DFT results

We ran hybrid DFT (HSE06) on a sheet of ZrSSe (in the unit cell of PtSSe) (remark: doubtful) and found that its ionisation energy is 6.1 eV.

We ran HSEsol on a sheet of WMo3O12 (remark: doubtful) and found that its ionisation energy is 9.1 eV.

When a sheet of W2S3Se is calculated with PBE0@PBE (remark: doubtful), the ionisation energy is 6.3 eV.

We ran DFT (PBEsol) on a sheet of Hf2TiS6 and found that its ionisation energy is 6.1 eV.

We ran DFT (PBE) on a sheet of In4Se3S (+4% in-plane biaxial strain) (remark: doubtful) and found that its ionisation energy is 5.8 eV.

We ran DFT (PBEsol) on a sheet of O3I and found that its ionisation energy is 8.1 eV.

When a sheet of NaAlI4 is calculated with DFT (PBE), the ionisation energy is 6.0 eV.

When a sheet of As4S3Se3 (+2% in-plane biaxial strain) is calculated with DFT (PBE) (remark: doubtful), the ionisation energy is 5.4 eV.

When a sheet of PbSc2Te4 is calculated with PW91, the ionisation energy is 5.5 eV.

We ran hybrid DFT (HSE06) on a sheet of Ge2SSe and found that its ionisation energy is 4.6 eV.

We ran PBE0@PBE on a sheet of MgSn2O3 and found that its ionisation energy is 5.9 eV.

When a sheet of Hf2TiSe6 (+1% uniaxial strain along the shortest lattice vector) is calculated with DFT (r2SCAN), the ionisation energy is 5.7 eV.

We ran DFT (r2SCAN) on a sheet of MoTe2 (+3.6% in-plane biaxial strain) and found that its ionisation energy is 5.3 eV.

We ran DFT (PBEsol) on a sheet of H4MgCdO4 (+4% in-plane biaxial strain) and found that its ionisation energy is 4.3 eV.

We ran PBE0@PBE on a sheet of Bi3SbTe6 and found that its ionisation energy is 5.8 eV.

When a sheet of InSe is calculated with DFT (r2SCAN), the ionisation energy is 5.7 eV.

We ran optB88-vdW on a sheet of HfSnS4 (in the unit cell of HfSnSe4) and found that its ionisation energy is 7.0 eV.

When a sheet of NiO2 (+3% in-plane biaxial strain) is calculated with SCAN, the ionisation energy is 8.9 eV.

When a sheet of ZrSnS2Se2 (+1% in-plane biaxial strain) is calculated with RPBE, the ionisation energy is 6.2 eV.

When a sheet of MoS2 (+1.5% uniaxial strain along a shortest lattice vector) is calculated with DFT (PBEsol), the ionisation energy is 6.0 eV.

When a sheet of WMoS4 is calculated with DFT (PBE), the ionisation energy is 5.8 eV.

When a sheet of YCl3 is calculated with DFT (PBE), the ionisation energy is 8.3 eV.

We ran PBE+D3(BJ) on a sheet of ZnCl2 (-2% in-plane biaxial strain) and found that its ionisation energy is 7.8 eV.

We ran DFT (r2SCAN) on a sheet of AlP and found that its ionisation energy is 5.5 eV.

When a sheet of GeSb2SeTe3 (+1.5% biaxial strain in its plane) is calculated with DFT-LDA (remark: doubtful), the ionisation energy is 5.3 eV.

We ran DFT (PBE) on a sheet of Al2SeS (remark: doubtful) and found that its ionisation energy is 6.0 eV.

We ran DFT (PBE) on a sheet of MnPO3 (remark: not the ground state) and found that its ionisation energy is 6.7 eV.

When a sheet of HfSSe (+1.6% uniaxial strain along the shortest lattice vector) is calculated with SCAN, the ionisation energy is 6.1 eV.

We ran PW91 on a sheet of TlBr (+0.8% in-plane biaxial strain) and found that its ionisation energy is 5.5 eV.

We ran RPBE on a sheet of BN and found that its ionisation energy is 5.8 eV.

When a sheet of Ge4SSeTe2 is calculated with rev-vdW-DF2, the ionisation energy is 4.5 eV.

We ran DFT (PBE) on a sheet of AsSbSeTe2 and found that its ionisation energy is 5.0 eV.